Relaxed structures from a DFT study of interstitial H near the interface of pseudomorphic Al0.5Ga0.5N on GaN(0001)

They can include metastable forms and reference structures, such as a clean host or a free molecule. Learned potentials proposed many of the starting structures, and made any amorphous part.

A periodic cell (Al40Ga120HN160, charge +1), relaxed in r2SCAN:
321
Lattice="12.7344 0 0 0 11.0283 0 0 0 25.6158" pbc="T T T"
N 3.18 1.786 0.616
Ga 3.176 3.672 0.602
N 1.544 4.62 0.616
N 0.004 1.841 0.717
N 6.364 1.841 0.718
N 9.548 1.838 0.677
N 4.807 4.615 0.67
N 7.953 4.593 0.677
N 11.144 4.596 0.722
N 3.183 7.35 0.718
N 6.362 7.35 0.677
N 9.551 7.353 0.723
N 12.732 7.352 0.676
N 1.592 10.111 0.722
N 4.773 10.108 0.675
N 7.959 10.112 0.722
N 11.14 10.11 0.677
Ga 1.586 0.918 1.349
Ga 4.779 0.911 1.337
Ga 7.966 0.921 1.349
Ga 11.134 0.915 1.336
Ga 9.544 3.672 1.337
Ga 12.73 3.673 1.35
Ga 1.585 6.441 1.338
Ga 7.954 6.431 1.337
Ga 11.145 6.438 1.349
Ga 3.188 9.195 1.348
Ga 6.364 9.188 1.336
Ga 9.555 9.194 1.349
Ga 12.724 9.188 1.336
Ga 6.377 3.673 1.351
Ga 4.777 6.445 1.351
H 3.205 3.69 2.539
N 1.598 0.923 3.301
N 4.769 0.92 3.293
N 7.957 0.924 3.301
N 11.143 0.922 3.294
N 0.007 3.68 3.301
N 6.365 3.681 3.303
N 9.549 3.675 3.293
N 1.589 6.429 3.294
N 4.777 6.431 3.303
N 7.956 6.433 3.295
N 11.144 6.435 3.302
N 3.185 9.188 3.302
N 6.365 9.191 3.293
N 9.552 9.194 3.301
N 12.731 9.191 3.293
N 3.186 3.679 3.548
Ga 6.366 1.838 3.943
Ga 9.551 1.839 3.94
Ga 12.733 1.838 3.942
Ga 7.967 4.598 3.941
Ga 11.135 4.597 3.937
Ga 3.182 7.352 3.943
Ga 6.373 7.36 3.941
Ga 9.55 7.355 3.936
Ga 12.729 7.359 3.94
Ga 1.588 10.103 3.937
Ga 4.779 10.104 3.941
Ga 7.959 10.112 3.936
Ga 11.141 10.113 3.939
Ga 3.185 1.777 4.001
Ga 1.539 4.628 4.001
Ga 4.833 4.63 4.005
N 0.001 1.84 5.895
N 3.183 1.828 5.931
N 6.364 1.84 5.896
N 9.551 1.839 5.892
N 1.583 4.602 5.931
N 4.786 4.603 5.935
N 7.959 4.595 5.894
N 11.143 4.595 5.891
N 0.001 7.354 5.893
N 3.183 7.352 5.896
N 6.367 7.354 5.894
N 9.55 7.353 5.89
N 1.59 10.11 5.891
N 4.776 10.111 5.894
N 7.958 10.111 5.89
N 11.142 10.111 5.892
Ga 7.96 0.919 6.532
Ga 11.141 0.919 6.532
Ga 9.551 3.677 6.533
Ga 7.96 6.435 6.533
Ga 11.141 6.434 6.532
Ga 3.182 9.193 6.535
Ga 6.369 9.192 6.533
Ga 9.55 9.191 6.53
Ga 12.732 9.192 6.533
Ga 1.583 0.913 6.551
Ga 4.783 0.914 6.551
Ga 3.184 3.678 6.552
Ga 6.377 3.673 6.553
Ga 12.724 3.674 6.551
Ga 1.589 6.445 6.551
Ga 4.777 6.446 6.553
N 1.588 0.918 8.499
N 4.777 0.918 8.497
N 7.958 0.92 8.487
N 11.142 0.92 8.485
N 3.183 3.677 8.498
N 6.369 3.675 8.501
N 9.55 3.677 8.485
N 12.731 3.675 8.499
N 1.591 6.438 8.497
N 4.774 6.438 8.501
N 7.958 6.434 8.485
N 11.142 6.433 8.487
N -0.001 9.191 8.485
N 3.182 9.192 8.489
N 6.367 9.191 8.485
N 9.55 9.191 8.485
Ga 3.184 1.837 9.13
Ga 6.369 1.836 9.134
Ga 9.551 1.84 9.123
Ga 12.729 1.836 9.133
Ga 1.59 4.598 9.13
Ga 4.775 4.596 9.133
Ga 7.962 4.598 9.127
Ga 11.138 4.596 9.129
Ga 3.181 7.356 9.135
Ga 6.37 7.356 9.128
Ga 9.549 7.353 9.123
Ga 12.732 7.355 9.127
Ga 1.589 10.107 9.13
Ga 4.777 10.108 9.128
Ga 7.958 10.11 9.124
Ga 11.142 10.111 9.121
N 3.185 1.839 11.081
N 6.364 1.837 11.087
N 9.552 1.84 11.075
N 12.73 1.837 11.087
N 1.592 4.597 11.081
N 4.772 4.595 11.086
N 7.961 4.597 11.079
N 11.138 4.595 11.084
N 0 7.354 11.078
N 3.18 7.352 11.088
N 6.369 7.354 11.079
N 9.547 7.351 11.08
N 1.588 10.107 11.085
N 4.776 10.11 11.08
N 7.955 10.109 11.08
N 11.144 10.111 11.075
Ga 1.592 0.92 11.713
Ga 4.772 0.918 11.723
Ga 7.96 0.92 11.711
Ga 11.139 0.918 11.721
Ga -0.001 3.678 11.713
Ga 3.18 3.676 11.724
Ga 6.368 3.678 11.713
Ga 9.548 3.675 11.722
Ga 1.588 6.433 11.723
Ga 4.776 6.435 11.713
Ga 7.957 6.433 11.722
Ga 11.142 6.435 11.711
Ga 3.184 9.192 11.715
Ga 6.365 9.19 11.722
Ga 9.551 9.192 11.707
Ga 12.73 9.19 11.722
N 1.622 0.938 13.665
N 4.743 0.902 13.688
N 7.989 0.938 13.663
N 11.111 0.902 13.686
N 0.031 3.695 13.665
N 3.151 3.659 13.689
N 6.397 3.695 13.665
N 9.519 3.659 13.686
N 1.56 6.415 13.688
N 7.927 6.416 13.686
N 4.806 6.452 13.665
N 11.173 6.452 13.662
N 3.214 9.209 13.666
N 6.335 9.173 13.687
N 9.581 9.209 13.659
N 12.702 9.173 13.686
Ga 0 1.84 14.279
Al 3.183 1.839 14.268
Ga 6.367 1.84 14.278
Al 9.55 1.839 14.265
Al 1.591 4.596 14.268
Ga 4.775 4.596 14.279
Al 7.958 4.596 14.266
Ga 11.143 4.597 14.277
Al -0.001 7.353 14.266
Ga 3.184 7.353 14.279
Al 6.366 7.353 14.266
Ga 9.551 7.354 14.275
Ga 1.591 10.111 14.278
Al 4.775 10.111 14.267
Ga 7.96 10.11 14.276
Al 11.141 10.11 14.264
N 3.15 1.821 16.165
N 9.517 1.819 16.159
N 0.029 1.856 16.24
N 6.395 1.856 16.239
N 1.559 4.576 16.165
N 4.803 4.612 16.24
N 7.924 4.576 16.162
N 11.172 4.613 16.237
N 6.332 7.333 16.162
N 12.701 7.333 16.162
N 3.212 7.369 16.239
N 9.579 7.371 16.234
N 1.62 10.128 16.238
N 4.742 10.092 16.162
N 7.988 10.127 16.234
N 11.108 10.091 16.159
Al 1.596 0.923 16.8
Ga 4.766 0.915 16.803
Al 7.963 0.921 16.795
Ga 11.132 0.914 16.799
Al 0.003 3.68 16.799
Ga 3.175 3.672 16.805
Al 6.37 3.68 16.799
Ga 9.542 3.671 16.798
Ga 1.582 6.428 16.803
Al 4.779 6.436 16.799
Ga 7.951 6.43 16.799
Al 11.145 6.437 16.795
Al 3.187 9.194 16.794
Ga 6.36 9.187 16.799
Al 9.554 9.193 16.796
Ga 12.724 9.187 16.798
N 1.628 0.941 18.698
N 7.994 0.939 18.69
N 0.035 3.699 18.698
N 6.399 3.699 18.697
N 4.81 6.452 18.698
N 11.174 6.455 18.689
N 3.217 9.211 18.689
N 9.584 9.211 18.691
N 4.74 0.902 18.768
N 11.108 0.9 18.759
N 3.151 3.658 18.774
N 9.517 3.657 18.759
N 1.557 6.413 18.768
N 7.928 6.416 18.759
N 6.335 9.173 18.759
N 12.7 9.173 18.759
Ga 0.002 1.841 19.32
Al 3.178 1.836 19.332
Ga 6.378 1.841 19.319
Al 9.546 1.836 19.324
Al 1.586 4.593 19.332
Ga 4.782 4.6 19.329
Al 7.957 4.596 19.321
Ga 11.145 4.603 19.321
Ga 3.19 7.36 19.319
Al 6.367 7.352 19.321
Ga 9.557 7.359 19.326
Al 12.724 7.352 19.321
Ga 1.597 10.11 19.32
Al 4.771 10.104 19.321
Ga 7.967 10.114 19.325
Al 11.136 10.107 19.325
N 3.148 1.821 21.242
N 9.514 1.819 21.22
N 1.558 4.574 21.242
N 7.927 4.578 21.215
N 6.337 7.334 21.215
N 12.691 7.335 21.215
N 4.741 10.083 21.215
N 11.104 10.089 21.22
N 0.024 1.854 21.282
N 6.404 1.854 21.283
N 4.804 4.612 21.313
N 11.168 4.617 21.284
N 3.214 7.376 21.283
N 9.58 7.372 21.291
N 1.62 10.123 21.284
N 7.991 10.128 21.29
Al 1.579 0.912 21.839
Ga 4.782 0.903 21.835
Al 6.387 3.672 21.838
Al 12.721 3.672 21.839
Ga 1.578 6.448 21.835
Al 4.781 6.453 21.838
Al 7.967 0.92 21.855
Ga 11.128 0.912 21.854
Ga 3.174 3.672 21.856
Ga 9.541 3.671 21.852
Ga 7.952 6.429 21.854
Al 11.142 6.437 21.855
Al 3.186 9.196 21.853
Ga 6.363 9.186 21.853
Al 9.554 9.193 21.858
Ga 12.719 9.187 21.852
N 1.605 0.921 23.732
N 0.008 3.688 23.732
N 6.429 3.687 23.735
N 4.816 6.484 23.735
N 4.76 0.881 23.795
N 7.996 0.94 23.754
N 11.104 0.899 23.817
N 9.516 3.655 23.816
N 1.549 6.441 23.795
N 7.924 6.412 23.818
N 11.175 6.453 23.754
N 3.218 9.214 23.753
N 6.339 9.172 23.816
N 9.585 9.211 23.755
N 12.692 9.173 23.815
N 3.147 3.656 23.908
Al 3.179 1.746 24.313
Al 1.509 4.639 24.314
Ga 4.868 4.65 24.301
Ga 6.379 1.834 24.38
Al 9.547 1.836 24.393
Ga 12.729 1.837 24.378
Al 7.971 4.595 24.393
Ga 11.132 4.601 24.384
Ga 3.184 7.364 24.38
Al 6.376 7.363 24.393
Ga 9.554 7.358 24.386
Al 12.718 7.362 24.391
Ga 1.586 10.099 24.383
Al 4.78 10.096 24.39
Ga 7.967 10.114 24.385
Al 11.134 10.11 24.393

A periodic cell (Al40Ga120HN160, charge +1), relaxed in r2SCAN:
321
Lattice="12.7344 0 0 0 11.0283 0 0 0 25.6158" pbc="T T T"
N 3.169 1.838 0.668
N 6.358 1.846 0.729
N 9.541 1.839 0.677
N 12.729 1.839 0.72
N 1.55 4.616 0.653
N 4.768 4.605 0.715
N 7.95 4.599 0.679
N 11.134 4.598 0.721
N 3.183 7.357 0.721
N 6.362 7.356 0.678
N 9.549 7.356 0.723
N 12.726 7.356 0.674
N 1.589 10.112 0.722
N 4.768 10.112 0.678
N 7.957 10.116 0.723
N 11.136 10.111 0.676
Ga 3.131 3.7 1.164
Ga 1.584 0.919 1.336
Ga 4.764 0.913 1.324
Ga 7.958 0.925 1.344
Ga 11.127 0.915 1.328
Ga 6.372 3.688 1.337
Ga 9.538 3.673 1.327
Ga 12.719 3.675 1.327
Ga 1.58 6.449 1.315
Ga 4.779 6.447 1.337
Ga 7.952 6.436 1.33
Ga 11.142 6.439 1.338
Ga 3.184 9.198 1.341
Ga 6.361 9.193 1.327
Ga 9.551 9.196 1.342
Ga 12.721 9.191 1.325
H 4.136 3.134 2.891
N 1.569 0.898 3.298
N 4.758 0.928 3.299
N 7.953 0.928 3.301
N 11.135 0.914 3.291
N 3.296 3.608 3.252
N 0.026 3.665 3.289
N 6.359 3.688 3.307
N 9.557 3.672 3.289
N 1.612 6.417 3.282
N 7.961 6.433 3.293
N 11.151 6.427 3.296
N 4.787 6.467 3.299
N 3.184 9.195 3.3
N 6.37 9.202 3.289
N 9.552 9.191 3.299
N 12.729 9.175 3.289
Ga 6.368 1.838 3.946
Ga 9.549 1.836 3.936
Ga 12.719 1.823 3.937
Ga 1.541 4.626 3.946
Ga 7.976 4.598 3.935
Ga 11.142 4.592 3.928
Ga 12.733 7.347 3.932
Ga 3.19 7.367 3.938
Ga 6.39 7.378 3.938
Ga 9.556 7.352 3.93
Ga 1.577 10.084 3.935
Ga 4.782 10.104 3.936
Ga 7.964 10.115 3.932
Ga 11.141 10.104 3.934
Ga 3.135 1.713 4.013
Ga 4.864 4.702 4.013
N 0.002 1.832 5.888
N 3.179 1.824 5.923
N 6.367 1.839 5.896
N 9.554 1.836 5.889
N 1.617 4.581 5.867
N 4.787 4.605 5.922
N 7.967 4.594 5.889
N 11.155 4.589 5.882
N 0.011 7.342 5.884
N 9.558 7.348 5.886
N 3.191 7.352 5.889
N 6.374 7.354 5.891
N 1.592 10.104 5.889
N 4.779 10.108 5.89
N 7.963 10.11 5.888
N 11.148 10.104 5.888
Ga 4.788 0.909 6.548
Ga 7.964 0.916 6.532
Ga 11.141 0.913 6.53
Ga 0.004 3.666 6.529
Ga 3.197 3.669 6.542
Ga 6.387 3.671 6.547
Ga 9.56 3.673 6.528
Ga 1.603 6.434 6.53
Ga 7.967 6.433 6.53
Ga 11.147 6.428 6.527
Ga 0.001 9.182 6.53
Ga 3.186 9.192 6.534
Ga 6.375 9.193 6.533
Ga 9.554 9.187 6.528
Ga 1.576 0.903 6.554
Ga 4.784 6.453 6.554
N 1.591 0.914 8.496
N 4.779 0.916 8.491
N 7.961 0.918 8.485
N 11.145 0.917 8.481
N 0.008 3.674 8.478
N 3.189 3.673 8.483
N 6.373 3.674 8.492
N 9.556 3.675 8.479
N 1.597 6.426 8.476
N 4.779 6.435 8.496
N 7.963 6.431 8.481
N 11.146 6.429 8.479
N 0.003 9.185 8.48
N 3.185 9.188 8.486
N 6.37 9.19 8.483
N 9.553 9.188 8.482
Ga 3.187 1.834 9.128
Ga 6.371 1.834 9.131
Ga 9.555 1.837 9.121
Ga 12.732 1.836 9.128
Ga 1.597 4.593 9.126
Ga 4.78 4.594 9.13
Ga 7.968 4.596 9.125
Ga 11.146 4.593 9.121
Ga 0.004 7.348 9.12
Ga 9.554 7.35 9.122
Ga 3.184 7.351 9.13
Ga 6.377 7.354 9.127
Ga 1.591 10.102 9.13
Ga 4.78 10.105 9.127
Ga 7.962 10.107 9.124
Ga 11.146 10.106 9.12
N 3.187 1.838 11.075
N 6.366 1.835 11.082
N 9.555 1.838 11.072
N 12.733 1.836 11.079
N 1.596 4.594 11.073
N 4.775 4.592 11.08
N 7.964 4.595 11.074
N 11.143 4.592 11.075
N 3.182 7.349 11.08
N 9.551 7.349 11.076
N 0.005 7.351 11.07
N 6.372 7.353 11.076
N 1.59 10.105 11.081
N 4.779 10.108 11.076
N 7.958 10.107 11.078
N 11.147 10.109 11.071
Ga 1.593 0.918 11.711
Ga 4.775 0.916 11.723
Ga 7.963 0.918 11.711
Ga 11.141 0.916 11.72
Ga 0.003 3.676 11.711
Ga 3.184 3.674 11.723
Ga 6.371 3.676 11.712
Ga 9.552 3.674 11.72
Ga 1.591 6.43 11.722
Ga 4.779 6.434 11.711
Ga 7.96 6.431 11.721
Ga 11.146 6.432 11.708
Ga 3.186 9.19 11.713
Ga 6.368 9.189 11.723
Ga 9.554 9.189 11.708
Ga 12.733 9.186 11.72
N 1.623 0.937 13.66
N 4.744 0.901 13.685
N 7.991 0.937 13.66
N 11.111 0.901 13.683
N 0.032 3.694 13.66
N 3.152 3.658 13.685
N 6.399 3.695 13.661
N 9.52 3.658 13.682
N 1.561 6.415 13.684
N 7.928 6.415 13.684
N 4.807 6.451 13.661
N 11.175 6.451 13.658
N 3.215 9.208 13.662
N 6.336 9.172 13.684
N 9.582 9.208 13.658
N 12.703 9.171 13.683
Ga 0.001 1.839 14.279
Al 3.183 1.838 14.268
Ga 6.369 1.839 14.28
Al 9.551 1.838 14.266
Al 1.592 4.595 14.268
Ga 4.777 4.596 14.28
Al 7.96 4.595 14.267
Ga 11.144 4.596 14.279
Al 0 7.352 14.267
Ga 3.185 7.353 14.28
Al 6.368 7.352 14.267
Ga 9.553 7.353 14.278
Ga 1.592 10.11 14.279
Al 4.776 10.109 14.268
Ga 7.961 10.11 14.279
Al 11.142 10.109 14.266
N 3.149 1.82 16.162
N 9.516 1.82 16.16
N 0.028 1.856 16.236
N 6.395 1.856 16.237
N 1.558 4.577 16.162
N 4.803 4.613 16.237
N 7.925 4.577 16.161
N 11.171 4.613 16.236
N 6.333 7.334 16.161
N 12.7 7.334 16.16
N 3.212 7.37 16.237
N 9.579 7.37 16.235
N 1.62 10.127 16.236
N 4.741 10.091 16.162
N 7.987 10.127 16.236
N 11.108 10.091 16.16
Al 1.594 0.923 16.8
Ga 4.766 0.915 16.805
Al 7.962 0.922 16.8
Ga 11.132 0.915 16.804
Al 0.002 3.68 16.8
Ga 3.174 3.672 16.806
Al 6.37 3.68 16.801
Ga 9.541 3.672 16.804
Ga 1.582 6.429 16.805
Al 4.778 6.437 16.801
Ga 7.95 6.429 16.804
Al 11.145 6.437 16.799
Al 3.186 9.194 16.8
Ga 6.358 9.187 16.804
Al 9.553 9.194 16.8
Ga 12.724 9.187 16.804
N 1.624 0.941 18.695
N 7.991 0.941 18.694
N 0.032 3.698 18.695
N 6.399 3.698 18.695
N 4.808 6.455 18.695
N 11.174 6.455 18.694
N 3.216 9.213 18.694
N 9.582 9.212 18.694
N 4.74 0.903 18.766
N 11.107 0.902 18.764
N 3.148 3.659 18.767
N 9.515 3.659 18.764
N 1.556 6.417 18.765
N 7.924 6.417 18.764
N 6.332 9.174 18.764
N 12.699 9.174 18.763
Ga 0.003 1.843 19.328
Al 3.176 1.837 19.331
Ga 6.372 1.844 19.33
Al 9.543 1.837 19.33
Al 1.584 4.595 19.331
Ga 4.78 4.601 19.331
Al 7.952 4.595 19.33
Ga 11.145 4.602 19.329
Ga 3.188 7.359 19.328
Al 6.361 7.352 19.33
Ga 9.555 7.359 19.33
Al 12.725 7.352 19.328
Ga 1.596 10.115 19.329
Al 4.768 10.108 19.33
Ga 7.963 10.116 19.331
Al 11.134 10.108 19.329
N 3.144 1.82 21.228
N 9.51 1.82 21.224
N 1.551 4.578 21.227
N 7.919 4.578 21.224
N 6.329 7.335 21.224
N 12.693 7.335 21.223
N 4.736 10.091 21.224
N 11.102 10.091 21.224
N 0.025 1.858 21.292
N 6.394 1.859 21.295
N 4.802 4.616 21.298
N 11.167 4.617 21.293
N 3.211 7.375 21.293
N 9.577 7.373 21.294
N 1.618 10.129 21.293
N 7.986 10.131 21.295
Ga 1.578 6.436 21.85
Al 1.588 0.922 21.855
Ga 4.765 0.915 21.855
Al 7.959 0.924 21.86
Ga 11.127 0.916 21.856
Ga 3.17 3.674 21.855
Al 6.369 3.681 21.857
Ga 9.536 3.673 21.856
Al 12.729 3.679 21.853
Al 4.776 6.442 21.856
Ga 7.947 6.431 21.857
Al 11.141 6.439 21.858
Al 3.184 9.197 21.858
Ga 6.355 9.188 21.858
Al 9.55 9.195 21.86
Ga 12.72 9.189 21.856
N 1.618 0.94 23.754
N 4.737 0.901 23.82
N 7.987 0.944 23.759
N 11.101 0.902 23.82
N 0.022 3.697 23.751
N 3.141 3.662 23.83
N 6.4 3.699 23.758
N 9.509 3.659 23.821
N 1.551 6.424 23.814
N 7.92 6.417 23.821
N 4.808 6.462 23.755
N 11.172 6.457 23.757
N 3.215 9.216 23.757
N 6.329 9.175 23.822
N 9.581 9.214 23.758
N 12.693 9.175 23.819
Al 3.173 1.829 24.372
Ga 6.367 1.844 24.383
Al 9.541 1.839 24.39
Ga 12.73 1.841 24.375
Al 1.566 4.607 24.358
Ga 4.785 4.609 24.362
Al 7.953 4.598 24.39
Ga 11.136 4.602 24.377
Ga 3.184 7.361 24.376
Al 6.363 7.357 24.39
Ga 9.55 7.359 24.381
Al 12.723 7.357 24.386
Ga 1.589 10.113 24.379
Al 4.769 10.11 24.389
Ga 7.96 10.116 24.382
Al 11.133 10.111 24.39

A periodic cell (Al40Ga120HN160, net moment 1 μB), relaxed in r2SCAN:
321
Lattice="12.7344 0 0 0 11.0283 0 0 0 25.6158" pbc="T T T"
N 0.006 1.842 0.719
N 3.186 1.837 0.67
N 6.373 1.841 0.718
N 9.552 1.842 0.673
N 1.601 4.593 0.661
N 4.783 4.595 0.715
N 7.963 4.596 0.672
N 11.154 4.602 0.724
N 0.002 7.362 0.661
N 3.218 7.372 0.696
N 6.373 7.352 0.67
N 9.557 7.357 0.719
N 1.595 10.114 0.716
N 4.778 10.111 0.67
N 7.963 10.113 0.718
N 11.142 10.113 0.672
Ga 1.627 6.454 1.18
Ga 1.601 0.926 1.341
Ga 4.777 0.918 1.326
Ga 7.968 0.924 1.343
Ga 11.137 0.921 1.328
Ga 0.012 3.676 1.337
Ga 3.19 3.669 1.323
Ga 6.381 3.678 1.341
Ga 9.55 3.676 1.332
Ga 4.797 6.432 1.329
Ga 7.959 6.429 1.328
Ga 11.147 6.444 1.337
Ga 3.193 9.208 1.329
Ga 6.366 9.188 1.327
Ga 9.556 9.198 1.343
Ga 12.728 9.199 1.323
H 0.613 5.865 2.93
N 1.465 6.361 3.235
N 1.596 0.923 3.297
N 4.778 0.903 3.286
N 7.962 0.919 3.297
N 11.135 0.93 3.287
N 0.018 3.686 3.304
N 3.21 3.65 3.286
N 6.375 3.672 3.296
N 9.556 3.682 3.292
N 4.753 6.421 3.288
N 7.949 6.428 3.287
N 11.154 6.445 3.304
N 3.163 9.175 3.288
N 6.359 9.181 3.287
N 9.548 9.192 3.298
N 12.721 9.225 3.287
Ga 3.199 1.811 3.94
Ga 6.369 1.831 3.933
Ga 9.546 1.845 3.937
Ga 12.727 1.831 3.934
Ga 4.79 4.58 3.939
Ga 7.963 4.593 3.937
Ga 11.14 4.595 3.947
Ga 6.367 7.349 3.934
Ga 9.533 7.353 3.933
Ga 1.584 10.123 3.939
Ga 4.778 10.103 3.934
Ga 7.952 10.108 3.932
Ga 11.12 10.135 3.939
Ga 1.648 4.465 4.013
Ga 3.235 7.38 3.95
Ga 12.646 7.464 4.012
N 3.183 1.833 5.893
N 6.362 1.832 5.888
N 9.546 1.838 5.891
N 12.73 1.837 5.889
N 1.596 4.582 5.922
N 4.773 4.589 5.89
N 7.956 4.593 5.891
N 11.141 4.595 5.897
N 3.16 7.338 5.871
N 6.354 7.346 5.886
N 9.542 7.35 5.888
N 12.722 7.363 5.922
N 1.584 10.109 5.891
N 4.765 10.099 5.886
N 7.95 10.105 5.887
N 11.135 10.111 5.893
Ga 1.588 0.92 6.536
Ga 4.775 0.911 6.532
Ga 7.954 0.915 6.53
Ga 11.135 0.921 6.535
Ga 6.368 3.669 6.532
Ga 9.545 3.674 6.534
Ga 12.721 3.666 6.548
Ga 1.578 6.426 6.543
Ga 4.771 6.422 6.533
Ga 7.95 6.43 6.531
Ga 11.122 6.428 6.547
Ga 3.172 9.191 6.533
Ga 6.361 9.185 6.529
Ga 9.541 9.189 6.532
Ga 3.199 3.661 6.556
Ga 12.725 9.21 6.556
N 1.589 0.917 8.49
N 4.772 0.913 8.485
N 7.955 0.916 8.486
N 11.139 0.918 8.487
N 3.184 3.671 8.498
N 6.364 3.672 8.487
N 9.548 3.675 8.487
N 12.73 3.673 8.496
N 1.586 6.43 8.487
N 4.767 6.43 8.484
N 7.953 6.431 8.484
N 11.136 6.431 8.495
N 3.177 9.184 8.484
N 6.363 9.186 8.482
N 9.546 9.188 8.487
N 12.729 9.192 8.498
Ga 3.183 1.831 9.129
Ga 6.363 1.833 9.125
Ga 9.547 1.837 9.123
Ga 12.729 1.833 9.131
Ga 1.59 4.591 9.129
Ga 4.775 4.592 9.13
Ga 7.956 4.594 9.123
Ga 11.135 4.591 9.132
Ga 3.177 7.348 9.129
Ga 6.363 7.351 9.121
Ga 9.541 7.351 9.128
Ga 12.729 7.352 9.129
Ga 1.589 10.108 9.131
Ga 4.773 10.105 9.122
Ga 7.953 10.107 9.124
Ga 11.135 10.111 9.129
N 3.183 1.836 11.081
N 6.361 1.834 11.082
N 9.549 1.838 11.078
N 12.729 1.834 11.087
N 1.591 4.595 11.081
N 4.771 4.593 11.085
N 7.958 4.595 11.077
N 11.136 4.592 11.087
N 3.177 7.348 11.084
N 9.543 7.349 11.084
N 6.365 7.351 11.075
N 12.733 7.352 11.08
N 1.587 10.106 11.086
N 4.773 10.107 11.076
N 7.952 10.106 11.082
N 11.14 10.109 11.081
Ga 1.59 0.918 11.714
Ga 4.771 0.915 11.721
Ga 7.957 0.918 11.709
Ga 11.136 0.917 11.723
Ga 3.179 3.673 11.722
Ga 6.366 3.674 11.71
Ga 9.545 3.673 11.722
Ga 12.732 3.675 11.713
Ga 1.586 6.43 11.724
Ga 4.774 6.433 11.712
Ga 7.952 6.43 11.721
Ga 11.139 6.433 11.712
Ga 3.182 9.189 11.712
Ga 6.362 9.187 11.72
Ga 9.547 9.19 11.711
Ga 12.728 9.188 11.722
N 1.623 0.936 13.666
N 4.743 0.899 13.688
N 7.99 0.937 13.663
N 11.11 0.9 13.689
N 0.031 3.694 13.666
N 3.151 3.657 13.689
N 6.398 3.693 13.664
N 9.518 3.657 13.688
N 1.559 6.414 13.69
N 7.926 6.414 13.688
N 4.806 6.451 13.665
N 11.173 6.451 13.665
N 3.214 9.207 13.665
N 6.335 9.171 13.687
N 9.581 9.208 13.665
N 12.702 9.171 13.689
Ga 0 1.838 14.279
Al 3.183 1.837 14.267
Ga 6.368 1.838 14.278
Al 9.55 1.837 14.267
Al 1.591 4.594 14.268
Ga 4.776 4.595 14.278
Al 7.958 4.595 14.266
Ga 11.143 4.595 14.279
Al -0.001 7.352 14.268
Ga 3.184 7.352 14.279
Al 6.366 7.352 14.267
Ga 9.55 7.352 14.278
Ga 1.592 10.109 14.279
Al 4.775 10.108 14.267
Ga 7.959 10.11 14.277
Al 11.141 10.109 14.267
N 3.151 1.819 16.162
N 9.518 1.819 16.162
N 0.03 1.856 16.238
N 6.397 1.855 16.237
N 1.559 4.576 16.163
N 4.806 4.612 16.238
N 7.926 4.576 16.162
N 11.172 4.612 16.238
N 6.334 7.333 16.162
N 12.702 7.333 16.163
N 3.213 7.369 16.239
N 9.581 7.369 16.238
N 1.622 10.126 16.239
N 4.743 10.09 16.162
N 7.989 10.127 16.237
N 11.11 10.09 16.163
Al 1.596 0.922 16.798
Ga 4.768 0.915 16.802
Al 7.964 0.922 16.798
Ga 11.135 0.915 16.802
Al 0.005 3.679 16.799
Ga 3.176 3.672 16.803
Al 6.372 3.679 16.798
Ga 9.543 3.672 16.802
Ga 1.584 6.429 16.803
Al 4.78 6.436 16.799
Ga 7.952 6.428 16.802
Al 11.147 6.436 16.799
Al 3.188 9.193 16.799
Ga 6.36 9.186 16.802
Al 9.555 9.193 16.798
Ga 12.726 9.186 16.803
N 1.628 0.941 18.692
N 7.996 0.94 18.693
N 0.037 3.698 18.694
N 6.405 3.697 18.692
N 4.812 6.455 18.694
N 11.18 6.455 18.694
N 3.221 9.211 18.694
N 9.587 9.212 18.692
N 4.745 0.902 18.762
N 11.112 0.902 18.763
N 3.153 3.659 18.764
N 9.521 3.658 18.763
N 1.562 6.416 18.765
N 7.929 6.415 18.762
N 6.337 9.173 18.762
N 12.704 9.172 18.764
Ga 0.009 1.843 19.328
Al 3.181 1.836 19.327
Ga 6.377 1.843 19.328
Al 9.548 1.837 19.328
Al 1.589 4.593 19.328
Ga 4.786 4.6 19.326
Al 7.957 4.593 19.328
Ga 11.151 4.6 19.328
Ga 3.193 7.358 19.328
Al 6.366 7.351 19.326
Ga 9.56 7.358 19.328
Al 12.732 7.351 19.328
Ga 1.601 10.115 19.326
Al 4.774 10.108 19.326
Ga 7.968 10.115 19.328
Al 11.139 10.108 19.327
N 3.151 1.818 21.219
N 9.518 1.82 21.221
N 1.56 4.576 21.223
N 7.928 4.576 21.221
N 6.337 7.334 21.219
N 12.702 7.334 21.223
N 4.745 10.091 21.219
N 11.109 10.091 21.22
N 0.034 1.858 21.291
N 6.402 1.858 21.29
N 4.812 4.614 21.289
N 11.177 4.615 21.291
N 3.219 7.372 21.293
N 9.585 7.373 21.29
N 1.626 10.131 21.289
N 7.993 10.129 21.291
Al 1.599 0.924 21.856
Ga 4.771 0.916 21.854
Al 7.967 0.923 21.858
Ga 11.136 0.916 21.856
Al 0.005 3.679 21.855
Ga 3.181 3.671 21.851
Al 6.377 3.68 21.857
Ga 9.545 3.673 21.857
Ga 1.586 6.43 21.853
Al 4.787 6.436 21.851
Ga 7.954 6.429 21.855
Al 11.148 6.437 21.855
Al 3.192 9.199 21.851
Ga 6.362 9.187 21.855
Al 9.557 9.195 21.857
Ga 12.727 9.19 21.851
N 4.823 6.454 23.747
N 3.225 9.221 23.747
N 1.631 0.943 23.752
N 4.747 0.902 23.815
N 8 0.942 23.753
N 11.111 0.903 23.817
N 0.038 3.698 23.751
N 3.157 3.656 23.811
N 6.41 3.699 23.752
N 9.522 3.659 23.817
N 1.564 6.417 23.822
N 7.931 6.415 23.816
N 11.18 6.456 23.751
N 6.337 9.172 23.815
N 9.59 9.214 23.753
N 12.702 9.178 23.812
Ga 3.209 7.366 24.349
Ga 0.008 1.842 24.38
Al 3.186 1.836 24.386
Ga 6.378 1.843 24.381
Al 9.551 1.84 24.39
Al 1.596 4.586 24.372
Ga 4.788 4.597 24.376
Al 7.962 4.595 24.389
Ga 11.151 4.601 24.382
Al 6.373 7.353 24.386
Ga 9.558 7.359 24.38
Al 12.727 7.36 24.372
Ga 1.599 10.117 24.376
Al 4.78 10.113 24.385
Ga 7.968 10.116 24.381
Al 11.14 10.113 24.388
